When a defect pair of a N atom occupying an O lattice site and H in an interstitial position (N_O–Hᵢ) in ferroelectric orthorhombic hafnium oxide (charge -1, spin 1/2, on the O site with 3 Hf at a mean 2.10 Å, about C1 symmetry, nucleus: Hf with 6 O at 2.03 to 2.25 Å and 1 N at 2.17 Å, 3.53 Å from the atom with the most spin) is calculated with PBEsol on HSE06 geometries (remark: this charge is never the stable one; the electron may be partly the host's own), the net spin within the atom's Voronoi cell is 0.004 electrons.